Computed values

PET-OMat-S+D3(BJ) (machine-learned potential) predicts that ordered Sn$_{0.25}$Ge$_{0.75}$S$_2$ (I-42m, tetragonal) has a Voigt–Reuss–Hill shear modulus of 17.04 GPa, a Young's modulus E in the Hill approximation of 43.98 GPa, a frequency of the highest optical mode at Γ in the computed cell of 438.9 cm⁻¹, a mixing energy relative to GeS$_2$ and SnS$_2$ in the P42/nmc structure of 5.889 meV/atom and a ν$_H$ of 0.291.